L12 Pd3V
functional: SevenNet-0 (machine-learned potential)
remark: not the ground state
E_form: -0.2 eV/atom

barium titanium tantalum oxide Ba2TiTaO6 (space group Fm-3m)
functional: HSE06
E_form: -3.1 eV/atom

silver mercury bismuth fluoride AgHgBiF6 (space group P3)
functional: r2SCAN
E_form: -2.0 eV/atom

Pd3PtNi4Ge2Si2 (space group I4mm)
functional: r2SCAN
E_form: -0.5 eV/atom